monoclinic ZrO2 (space group P21/c), Ag on Zr's site, charge -2, spin 1/2, about C1 symmetry, nucleus: O with 2 Zr at 1.99 to 2.08 Å and 1 Ag at 2.07 Å, 2.07 Å from the atom with the most spin | HSE06 | net p spin on the atom (in its PAW sphere): 0.110 electrons
ferroelectric orthorhombic HfO2, complex of a missing O atom and a Sc substitutional on Hf, charge +2, spin 1/2, on the O site with 3 Hf at a mean 2.10 Å, about C1 symmetry, nucleus: O with 3 Hf at 2.10 to 2.14 Å, 2.59 Å from the atom with the most spin | HSE06 (remark: the electron may be partly the host's own) | net p spin on the atom (in its PAW sphere): 0.031 electrons